Computed values

InY3N (P63/mmc) by DFT-r2SCAN => EFG tensor eigenvalue Vzz for N -1.86 ×10²¹ V/m², asymmetry parameter η of the N EFG tensor 0.00, N quadrupolar coupling constant CQ (absolute value) 0.921 MHz, N NQR frequency ν_NQR (highest line) 0.690 MHz
InTaRh2 (I4/mmm) by DFT-r2SCAN => EFG tensor eigenvalue Vzz for In 2.96 ×10²¹ V/m², asymmetry parameter η of the In EFG tensor 0.00, In quadrupolar coupling constant CQ (absolute value) 55.2 MHz, In NQR frequency ν_NQR (highest line) 9.20 MHz
filled skutterudite Ru4LaP12 by DFT-r2SCAN => EFG tensor eigenvalue Vzz for La 0.00 ×10²¹ V/m², EFG tensor eigenvalue Vzz for Ru 6.79 ×10²¹ V/m², asymmetry parameter η of the Ru EFG tensor 0.00, Ru quadrupolar coupling constant CQ (absolute value) 75.5 MHz, Ru NQR frequency ν_NQR (highest line) 22.7 MHz, EFG tensor eigenvalue Vzz for P -5.71 ×10²¹ V/m²
K3SiNO3F6 (P63/mmc) by DFT-r2SCAN => EFG tensor eigenvalue Vzz for O 21.8 ×10²¹ V/m², asymmetry parameter η of the O EFG tensor 0.82, O quadrupolar coupling constant CQ (absolute value) 13.5 MHz, O NQR frequency ν_NQR (highest line) 3.68 MHz, EFG tensor eigenvalue Vzz for F 10.6 ×10²¹ V/m², asymmetry parameter η of the F EFG tensor 0.00
In3Na2KI6 (C2/m) by r2SCAN+rVV10 => EFG tensor eigenvalue Vzz for K 0.80 ×10²¹ V/m², asymmetry parameter η of the K EFG tensor 0.50, K quadrupolar coupling constant CQ (absolute value) 1.16 MHz, K NQR frequency ν_NQR (highest line) 0.603 MHz, EFG tensor eigenvalue Vzz for Na -0.26 ×10²¹ V/m², asymmetry parameter η of the Na EFG tensor 0.28
RbUO11N3 (R-3c) by DFT-r2SCAN => EFG tensor eigenvalue Vzz for Rb -4.08 ×10²¹ V/m², asymmetry parameter η of the Rb EFG tensor 0.00, Rb quadrupolar coupling constant CQ (absolute value) 13.2 MHz, Rb NQR frequency ν_NQR (highest line) 6.58 MHz, EFG tensor eigenvalue Vzz for U 106 ×10²¹ V/m², asymmetry parameter η of the U EFG tensor 0.00
olivine-type SnMn2Se4 by r2SCAN+rVV10 => EFG tensor eigenvalue Vzz for Sn -2.33 ×10²¹ V/m², asymmetry parameter η of the Sn EFG tensor 0.70
K3FrS2 (Pmc21) by r2SCAN+rVV10 => EFG tensor eigenvalue Vzz for Fr 14.6 ×10²¹ V/m², asymmetry parameter η of the Fr EFG tensor 0.01
Zr3Co2RuGa3 (P-62m) by DFT-r2SCAN => EFG tensor eigenvalue Vzz for Ga 4.95 ×10²¹ V/m², asymmetry parameter η of the Ga EFG tensor 0.35, Ga quadrupolar coupling constant CQ (absolute value) 20.5 MHz, Ga NQR frequency ν_NQR (highest line) 10.4 MHz
Pt3Pd9Sr (C2/m) by DFT-r2SCAN => EFG tensor eigenvalue Vzz for Sr 0.85 ×10²¹ V/m², asymmetry parameter η of the Sr EFG tensor 0.11, Sr quadrupolar coupling constant CQ (absolute value) 6.30 MHz, Sr NQR frequency ν_NQR (highest line) 1.05 MHz
CuAgAsS4 (I-4) by DFT-r2SCAN => EFG tensor eigenvalue Vzz for Ag 3.05 ×10²¹ V/m², asymmetry parameter η of the Ag EFG tensor 0.00, EFG tensor eigenvalue Vzz for Cu -3.61 ×10²¹ V/m², asymmetry parameter η of the Cu EFG tensor 0.00, Cu quadrupolar coupling constant CQ (absolute value) 19.2 MHz, Cu NQR frequency ν_NQR (highest line) 9.60 MHz
NiFe3 (P2/m) by DFT-r2SCAN => EFG tensor eigenvalue Vzz for Ni -1.02 ×10²¹ V/m², asymmetry parameter η of the Ni EFG tensor 0.99, Ni quadrupolar coupling constant CQ (absolute value) 4.00 MHz, Ni NQR frequency ν_NQR (highest line) 2.31 MHz
Bi2Sn3AgCa3 (P-62m) by r2SCAN+rVV10 => EFG tensor eigenvalue Vzz for Ca 0.34 ×10²¹ V/m², asymmetry parameter η of the Ca EFG tensor 0.89, Ca quadrupolar coupling constant CQ (absolute value) 0.334 MHz, Ca NQR frequency ν_NQR (highest line) 0.065 MHz, EFG tensor eigenvalue Vzz for Ag -3.74 ×10²¹ V/m², asymmetry parameter η of the Ag EFG tensor 0.00
TlMnRuO6 (P312) by DFT-r2SCAN => EFG tensor eigenvalue Vzz for Ru 1.90 ×10²¹ V/m², asymmetry parameter η of the Ru EFG tensor 0.90, Ru quadrupolar coupling constant CQ (absolute value) 21.1 MHz, Ru NQR frequency ν_NQR (highest line) 5.68 MHz, EFG tensor eigenvalue Vzz for O -7.77 ×10²¹ V/m², asymmetry parameter η of the O EFG tensor 0.45
C12H18N4O2 (C2/c) by r2SCAN+rVV10 => EFG tensor eigenvalue Vzz for O 15.7 ×10²¹ V/m², asymmetry parameter η of the O EFG tensor 0.95, O quadrupolar coupling constant CQ (absolute value) 9.73 MHz, O NQR frequency ν_NQR (highest line) 2.60 MHz
Hf2NiN (Cmcm) by DFT-r2SCAN => EFG tensor eigenvalue Vzz for Ni -4.69 ×10²¹ V/m², asymmetry parameter η of the Ni EFG tensor 0.32, Ni quadrupolar coupling constant CQ (absolute value) 18.4 MHz, Ni NQR frequency ν_NQR (highest line) 9.35 MHz, EFG tensor eigenvalue Vzz for N -1.32 ×10²¹ V/m², asymmetry parameter η of the N EFG tensor 0.67